DFT results

Q: What does r2SCAN+U give for RhCuO₃ (Cmmm)?
A: The interband ε2 (0.5 eV) is 8.7, the interband ε2 (0.75 eV) is 16, the interband ε2 (1 eV) is 11, the interband ε2 (1.25 eV) is 13, the interband ε2 (1.5 eV) is 11 and the interband ε2 (2 eV) is 6.4.

Task: estimate the DFT (r2SCAN) result for Cu3Au2Be2 (C2/m).
Answer: interband ε2 (0.5 eV) 48, interband ε2 (0.75 eV) 43, interband ε2 (1 eV) 50, interband ε2 (1.25 eV) 36, interband ε2 (1.5 eV) 23 and interband ε2 (2 eV) 13